{"formula": "Ti substituting for Ni at the (011) twin boundary in MnP-type NiSi", "case": "one solute atom per 0.66 nm²", "xc": "DFT (PBEsol)", "remark": "not checked against measurements", "min E_seg vs. substitutional solute in bulk NiSi (E_seg < 0: segregation favored) [eV]": -0.33}